formula & symmetry & case & method & calculated energy gap [eV] \\
\hline
cubic MgPtCuIn & #216 & (110) face, 11.2 Å thick layer & DFT-HSE06 & 0.00 \\
orthorhombic LaScCo$_2$GeSi & #44 & - & DFT (LDA) & 0.00 \\